Simulation summary

Q: What does HSE06 ΔSCF on r2SCAN+rVV10 geometries give for a surface N atom (bonded to 3 Al, and to Al of the adsorbate; level with the adsorbate-free surface's top heavy atom; one of 2 alike) beside reacted AlCl3 (split into AlCl2 (on Al and N) and Cl (on Al)) on bare AlN(10-10) (coverage 1.08 per nm²) (remark: its lab check passed, but had no case like this; other products may be lower)?
A: The nitrogen 1s ionisation energy referred to the adsorbate-free surface's vacuum level after calibration against a single measured line is 401.50 eV and the E<sub>B</sub>(N 1s) − E<sub>B</sub>(substrate N 1s) is 0.38 eV.

Task: estimate the rev-vdW-DF2//r2SCAN+rVV10 result for the reaction MoOCl4 → MoOCl3* + Cl* (with one of the surface's O pulled off it and onto the Mo) on amorphous Ta2O5 with 4.7 OH per nm² (1.27 nm² cell) (remark: r2SCAN+rVV10 missed its lab check on barriers; a lower path may exist; one patch of a glass that a learned potential made; the slab has a lower form).
Answer: E<sub>TS</sub> − E(separated reactants) -1.00 eV

Q: What does PBE0-D3(BJ)/SMD//B3LYP-D4 give for the aqueous oxidation of the Si-H bond of Si(SiH3)3-H (a cluster model of silicon) by H2O2 with F⁻ (3 further explicit waters, etchant at 1 mol/L, its parts already together, multistep oxidation) (remark: this method missed its lab check)?
A: The activation free energy at 25 °C (largest rise from the reactants or any earlier minimum) is 114.2 kJ mol⁻¹ and the common logarithm of the transition-state theory (TST) rate per bond per second with 1 molar pre-associated etchant at 25 °C is -7.2.

Q: What does harmonic transition-state theory on RPBE//rev-vdW-DF2 give for the reaction Al(N(CH3)2)(Cp)* → Al(N(CH3)2)* + (Cp)* on Al-terminated θ-CuAl2(001)?
A: The log10 of the forward rate constant in s⁻¹ at 200 °C is 5.6, the log10 of the forward rate constant in s⁻¹ at 300 °C is 6.8, the log10 of the forward rate constant in s⁻¹ at 400 °C is 7.6 and the log10(k<sub>rev</sub>/s⁻¹) at 300 °C, per site at unit coverages is 8.4.

Task: estimate the ωB97M-V//ωB97X-D3(BJ) result for NbCl<sub>3</sub> → NbCl<sub>2</sub> + Cl (gas phase) (remark: not checked against measurements).
Answer: bond dissociation energy D_0 4.32 eV

Task: estimate the HSE result for polar orthorhombic (Pca21) Hf0.5Zr0.5O2 with Te on 12.5% of the cation sites (stress-free, one quasi-random Hf14Zr14Te4O64 cell) (remark: not checked against measurements).
Answer: unit-cell edge length a 5.311 angstrom, unit-cell dimension along the b axis 5.077 angstrom and c lattice parameter 5.088 angstrom

Task: estimate the r2SCAN+rVV10 result for a free-standing (100) film of 7 cation layers cut from body-centred tetragonal (P42/mnm) GaN (indexed on a 5.5 × 5.5 × 3.2 Å cell, bare) (remark: not checked against measurements; the k-mesh can miss a band edge).
Answer: average ionization potential of the two surfaces 5.85 eV, mean of the top- and bottom-surface EAs 3.61 eV and computed energy band gap (counting any surface states) 2.24 eV

Q: What does B2GP-PLYP-D3(BJ)//ωB97X-D3(BJ) give for the gas-phase dissociation SiCl3(NMe2) → SiCl2(NMe2) + Cl (remark: not checked against measurements)?
A: The bond dissociation energy D_0 is 4.66 eV.

Task: estimate the transition-state theory on r2SCAN+rVV10 result for one H2O molecule in a-SiCN:H with 21 at.% H (modeled as Si<sub>46</sub>N<sub>32</sub>C<sub>26</sub>H<sub>28</sub>) (at one cell's bottleneck, in a ring of 9 Si, 4 C and 5 N atoms, centred 1.42 Å from the nearest atom of the undisturbed glass, closest contact H to H 1.71 Å) (remark: not checked against measurements; the glass is a bond-switching model; for the intact gas, which may also react with the glass; uncertain by an order of magnitude or more; a real film may be far more permeable).
Answer: decimal logarithm of the permeability P (mol m⁻¹ s⁻¹ Pa⁻¹) of that simulation cell in the dilute-gas limit at 200 °C -30.1 and decimal logarithm of the permeability P (mol m⁻¹ s⁻¹ Pa⁻¹) of that simulation cell in the dilute-gas limit at 400 °C -25.7

Q: What does r2SCAN+rVV10//rev-vdW-DF2 give for Si<sub>2</sub>H<sub>6</sub> on the Si/Ti-terminated C54 TiSi<sub>2</sub>(131) surface (a < b < c setting) (remark: the same calculation in rev-vdW-DF2 missed its lab check on binding energies)?
A: The harmonic ΔG<sub>ads</sub> at 200 °C, 10 Pa is -0.54 eV, the harmonic ΔG<sub>ads</sub> at 300 °C, 10 Pa is -0.29 eV and the harmonic ΔG<sub>ads</sub> at 400 °C, 10 Pa is -0.04 eV.

Q: What does r²SCAN give for a hydrogen substitutional on oxygen in α-Al<sub>2</sub>O<sub>3</sub> in R-3c, No. 167 (charge -1, H relaxed off the site, like an interstitial beside a vacancy)?
A: The smallest eigenvalue of the on-site force-constant matrix of H is 4.5 eV/Å², the middle eigenvalue of the on-site force-constant matrix of H is 6.7 eV/Å² and the on-site force constant of H along the stiffest direction is 16.3 eV/Å².

Q: What does r2SCAN+rVV10 give for AlN in the flat-layer P6_3/mmc-type hexagonal structure (planarity imposed), with Mg on 4.17% and V on 2.08% of cation sites (stress-free, one quasi-random Al45Mg2VN48 cell)?
A: The crystal volume per cation-sublattice site is 19.55 Å^3 and the c/a is 1.256.

Q: What does r2SCAN+rVV10 give for a gain peak (mostly the O-H stretch of hydrogen-bonded OH bonded to two Hf; the lower in wavenumber of 2 such) in the infrared difference spectrum (after less before, reacting groups only, field normal to the surface, 20 cm-1 line width) of the step O-H* + HfI4 → O-HfI3* + HI on hydroxylated m-HfO<sub>2</sub>(-111) with 2.3 terminal and 2.3 bridging OH groups per nm² (1.3 nm² cell) (remark: not checked against measurements; the product may have lower forms)?
A: The ΔI<sub>IR</sub> gained per cell (equal-height single line) is 31 km/mol.

Task: estimate the transition-state theory on rev-vdW-DF2//r2SCAN+rVV10 result for the reaction Cl* + Si2H6 → H* + SiH2(SiH3)Cl on Cl-passivated Si(100)-2×1 with each dimer atom bonded to one Cl (1.18 nm² cell, gas at 10 Pa) (remark: this method missed its lab check on sticking probabilities; a lower, reacted state exists).
Answer: lg(r<sub>net</sub> / s⁻¹) per site, competing pathways excluded, T = 150 °C -14.8, lg(r<sub>net</sub> / s⁻¹) per site, competing pathways excluded, T = 250 °C -11.9, lg(r<sub>net</sub> / s⁻¹) per site, competing pathways excluded, T = 350 °C -9.9 and lg(r<sub>net</sub> / s⁻¹) per site, competing pathways excluded, T = 450 °C -8.4

Task: estimate the RPBE//r2SCAN+rVV10 result for the reaction O-H* + Ir(MeCp)(chd) → O-Ir(chd)* + MeCpH (first ligand exchange; chd = 1,3-cyclohexadiene) on α-cristobalite SiO<sub>2</sub>(101) terminated by 4.9 non-geminal single silanol groups per nm² (1.63 nm² cell) (remark: not checked against measurements).
Answer: adsorption energy before reaction (negative if bound) 0.30 eV, E<sub>rxn</sub> (separated products vs. separated reactants) 1.34 eV, reaction energy ΔE, separated reactants → separated products, at the most favorable site found 1.26 eV, reaction energy from separated reactants to adsorbed products, before desorption 1.35 eV and energy cost of desorbing the gaseous product from the surface -0.01 eV

Q: What does r²SCAN give for one excess Sr atom in methyl-terminated silicate glass (SiCOH) having 2 methyl groups per 3 Si atoms (charge +1, mean over cells' lowest sites) (remark: this method missed its lab check; the glass is a bond-switching model)?
A: The first-neighbour distance of the Sr atom is 2.65 angstrom.

Q: What does PW6B95-D3(BJ)//ωB97X-D3(BJ) give for the ligand redistribution WCl<sub>5</sub>(g) + SiH(CH<sub>3</sub>)<sub>3</sub>(g) → WHCl<sub>4</sub>(g) + SiCl(CH<sub>3</sub>)<sub>3</sub>(g) (remark: not checked against measurements; strong spin-orbit coupling is left out)?
A: The enthalpic barrier at 298 K from infinitely separated reactants along the doublet reaction path is 18.4 kJ mol⁻¹.

Q: What does r2SCAN (VASP) give for In on Ru's site at the intrinsic stacking fault on (111) in Ru in Fm-3m (remark: not checked against measurements; the reference site may not be converged)?
A: The E<sub>seg</sub> at the site nearest the fault plane, negative for binding is 0.768 eV and the minimum segregation energy among sites near the fault, negative if attractive is -0.091 eV.

Q: What does PBE0-D3(BJ)//ωB97X-D3(BJ) give for the gas-phase dissociative electron attachment e⁻ + GeF2I2 → GeFI2 + F⁻ (remark: not checked against measurements)?
A: The thermodynamic threshold energy at 0 K is 1.54 eV.

Q: What does r2SCAN+rVV10 give for Cr on N's site in free-standing monolayer h-BN (remark: the conduction band edge is a weakly bound state; such values missed their lab check)?
A: The charge-state transition level (+2/+1) under the CBM is 6.55 eV, the charge-state transition level (+1/0) under the CBM is 4.13 eV and the charge-state transition level (0/-1) under the CBM is 1.26 eV.

Task: estimate the CCSD(T)//ωB97X-D3(BJ) result for the gas-phase dissociation OtBu → tBu + O (parent molecule: tert-butoxyl radical) (remark: not checked against measurements).
Answer: bond dissociation energy D_0 3.90 eV

Task: estimate the BEEF-vdW on rev-vdW-DF2 geometries result for an ordered monolayer of the phosphonic acid C6H7O3P (R-PO(OH)2 → RPO3H* + ½ H2, R = phenyl) on unmodified TiN (100) surface (remark: not checked against measurements; a small difference, which magnifies errors).
Answer: grafting energy per additional molecule between grafting densities of 3.20 and 3.74 nm⁻² (negative = favourable) -3.0 eV and grafting energy per additional molecule between grafting densities of 3.74 and 4.48 nm⁻² (negative = favourable) -1.2 eV

Task: estimate the HSE06 on r2SCAN+rVV10 geometries result for layered hexagonal Al<sub>0.83</sub>Sc<sub>0.17</sub>N held planar, containing substitutional oxygen on 6.25% of anion sites compensated by vacancies on 2.08% of cation sites (stress-free, one quasi-random Al39Sc8N45O3 cell) (remark: not checked against measurements).
Answer: relative energy with respect to the wurtzite phase 133.6 meV per formula unit

Q: What does scalar-relativistic MP2 give for a free pair of neutral arsenic and silver atoms (lowest electronic state found, relative to the separate atoms) (remark: not checked against measurements)?
A: The pair interaction energy at an interatomic distance of 0.8 Å is 448.8 eV, the pair interaction energy at an interatomic distance of 0.9 Å is 281.8 eV, the pair interaction energy at an interatomic distance of 1 Å is 174.4 eV, the pair interaction energy at an interatomic distance of 1.1 Å is 107.5 eV, the pair interaction energy at an interatomic distance of 1.2 Å is 66.38 eV and the pair interaction energy at an interatomic distance of 1.3 Å is 41.14 eV.